{"compound": "orthorhombic antiperovskite Sr3SiO", "system": "P_{O}, 25% P", "method": "LDA", "remark": "doubtful", "total magnetic moment per cell [μB]": 0.001, "maximum local spin moment [μB]": 0.000}